{"compound": "S-doped Σ5 (001) twist grain boundary of fcc Rh", "system": "GB solute coverage = 1.38 atoms nm⁻²", "method": "RPBE", "remark": "the same calculation in r2SCAN missed its lab check", "most negative segregation energy among the sites, from the most stable site in bulk Rh (negative = attractive) [eV]": -1.22}